First-principles data

crystal  space group  case  method  remark  formation energy E_f [eV]
Ag2ReTcO8  I-4  neutral Ag vacancy (site 1 of 2), 24-atom cell, from the pure elements  r2SCAN  -  1.9
NbTaLiNaO6  C2, #5  neutral oxygen vacancy (site 2 of 3), 30-atom cell, from the pure elements  PBEsol  -  5.8
nickel ditelluride  Pa-3, #205  neutral nickel antisite on the tellurium site, 24-atom cell, Te-rich  LDA  doubtful: it includes the strain energy of another functional's geometry  3.0
GeSi7  R3, #146  neutral germanium interstitial, 32-atom cell, Si-rich  PBEsol  -  1.6
ZnMg3S3O  Amm2, #38  neutral magnesium antisite on the zinc site, 32-atom cell, from the pure elements  r2SCAN  -  -1.1
PtMg2Li  R-3m, #166  neutral magnesium antisite on the lithium site, under +2% of biaxial strain in the (111) plane, 32-atom cell, from the pure elements  WC  -  0.3
AlPSe4  C2, #5  neutral selenium antisite on the phosphorus site, 36-atom cell, from the pure elements  PET-OMat-S (machine-learned potential)  doubtful: it includes the strain energy of another functional's geometry  2.0
GaAlYLaO6  R3, #146  neutral gallium antisite on the lanthanum site, 40-atom cell, from the pure elements  revTPSS  doubtful: it includes the strain energy of another functional's geometry  6.4
AgTi2  I4/mmm, #139  neutral silver vacancy, 27-atom cell, Ag-rich  PET-OMAD-S (machine-learned potential)  -  1.4
GdLaH6  R-3m, #166  neutral gadolinium vacancy, 32-atom cell, from the pure elements  PET-OMat-S (machine-learned potential)  -  6.6
SnGeSi4  P21, #4  neutral tin vacancy, 24-atom cell, from the pure elements  SevenNet-0 (machine-learned potential)  -  2.2
theta-tantalum mononitride  P-6m2, #187  neutral nitrogen interstitial, 36-atom cell, N-rich  PBEsol  -  4.4
AlInN2  R3m, #160  neutral indium interstitial, 28-atom cell, from the pure elements  PBE  -  6.8
Si4GeC3  P-43m, #215  neutral silicon antisite on the germanium site, 32-atom cell, from the pure elements  PET-OMAD-S (machine-learned potential)  -  -0.3
GaInO3  R3c, #161  neutral gallium vacancy, 40-atom cell, from the pure elements  PBE  -  8.4
CoMnTi2  Fm-3m, #225  neutral titanium antisite on the manganese site, 32-atom cell, from the pure elements  SevenNet-0 (machine-learned potential)  -  1.5
MnS  R-3m  neutral S vacancy, 28-atom cell, Mn-rich  PBE  doubtful: it includes the strain energy of another functional's geometry  1.5
CaCuO2  P4/mmm  neutral Cu vacancy, 32-atom cell, from the pure elements  PET-OMAD-S (machine-learned potential)  -  1.3
HfTiSe4  P-3m1  neutral Se vacancy (next to 3 Ti), 24-atom cell, from the pure elements  SevenNet-l3i5 (machine-learned potential)  doubtful: it includes the strain energy of another functional's geometry  2.0
diamond-cubic germanium  Fd-3m, #227  neutral interstitial hydrogen, 32-atom cell, from the pure elements  MACE-MPA-0 (machine-learned potential)  -  1.2
omega-phase titanium  -  neutral vacancy (14-fold site), 36-atom cell, from the pure elements  LDA  doubtful: it includes the strain energy of another functional's geometry  3.5
spinel CdIn2O4  Fd-3m  neutral O vacancy, 28-atom cell, from the pure elements  RPBE  doubtful: it includes the strain energy of another functional's geometry  3.2
Y2PCl3  P4/mmm  neutral P interstitial, 24-atom cell, from the pure elements  SevenNet-0 (machine-learned potential)  -  1.3
ReMoS4  -  neutral rhenium vacancy in a sheet, 36-atom cell, from the pure elements  PBE  doubtful: it includes the strain energy of another functional's geometry  1.3
Ga5PAs2Sb2  Cm, #8  neutral arsenic antisite on the antimony site (site 1 of 2), 30-atom cell, from the pure elements  PBE+D3(BJ)  doubtful: it includes the strain energy of another functional's geometry  -0.6
TiMg2GeO6  R3, #146  neutral germanium antisite on the magnesium site (site 2 of 2), 40-atom cell, from the pure elements  MACE-MPA-0 (machine-learned potential)  -  4.0
MoWS4  P-6m2  neutral W vacancy, 24-atom cell, from the pure elements  PBE+D3(BJ)  -  6.4
MoTaSSe3  P3m1, #156  neutral interstitial hydrogen, 24-atom cell, from the pure elements  PBE+D3(BJ)  -  -0.8
cobalt dichloride  -  neutral chlorine vacancy in a sheet, 36-atom cell, Cl-rich  PET-OMat-S (machine-learned potential)  -  1.7
MoWSe4  P-6m2, #187  neutral selenium vacancy (next to 3 W), 24-atom cell, from the pure elements  LDA  doubtful: it includes the strain energy of another functional's geometry  3.4
Pt2LaSi  R-3m, #166  neutral silicon vacancy, 32-atom cell, from the pure elements  PBE  doubtful: it includes the strain energy of another functional's geometry  2.1
Ti7HfSi8  Pm, #6  neutral silicon vacancy (site 7 of 8), 32-atom cell, from the pure elements  PET-OMat-S (machine-learned potential)  -  2.3